{"compound": "Sb4Se3Te3", "space_group": "C2/m", "system": "(010) surface, 8.3 Å film", "method": "GGA-PBEsol", "ionization energy [eV]": 4.93}
{"compound": "ordered AlSe0.5S0.5", "space_group": "R3m", "system": "freestanding sheet, 1L", "method": "r2SCAN+D4", "ionization energy [eV]": 6.31}
{"compound": "ordered InCl0.5Br0.5", "space_group": "Amm2", "system": "freestanding sheet, 3 layers thick", "method": "HSE06@PBE", "remark": "doubtful", "ionization energy [eV]": 4.76}
{"compound": "1T-Se2Sn", "system": "freestanding sheet, 4 layers thick", "method": "HSE06@PBE", "ionization energy [eV]": 6.30}